Ge (Fd-3m), interstitial Ag at the perfect screw dislocation, Burgers vector 1/2⟨110⟩, line along ⟨110⟩, core structure: glide set, reconstructed with a double period, one defect per 16.1 Å of line by r2SCAN → shortest interatomic distance from Ag in the bulk crystal (charge state +1) 2.60 Å, q_Löwdin(Ag), bulk, defect charge +1 0.84 e